Calculated properties

* La2YLu3O9 in P3m1, trigonal, Ba_Lu center (site 2 of 3), 1-in-9 replacement: HSE calculated widest gap in the density of states around E_F 4.902 eV, calculated energy gap between occupied and unoccupied states 0.000 eV, total spin moment per cell 1 μB, largest on-site spin moment 0.188 μB